Simulation summary

Q: What does MACE-MPA-0 (machine-learned potential) give for Sr2YFeO6 (Fm-3m) (remark: not the ground state)?
A: The mean atomic volume is 13.6 Å3/atom.

Q: What does DFT (r2SCAN) give for alpha-NaFeO2-type HfSrN2?
A: The calculated smallest direct gap is 1.228 eV.